compound  case  theory  remark  ¹⁷O quadrupolar coupling constant C_Q [MHz]
melt-quenched amorphous InGaZnO4 (quench rate 270 K/ps)  O atom (bonded to 1 In and 2 Ga; 3.68 Å from the defect) at an O vacancy (charge +2; the missing O was bonded to 1 In and 2 Zn; nearest metals Zn at 1.9 Å, Zn at 2.3 Å, In at 2.4 Å, Zn at 3.3 Å and In at 3.3 Å)  HSE06 on r²SCAN geometries  such values missed their lab check; a learned potential made the glass  4.95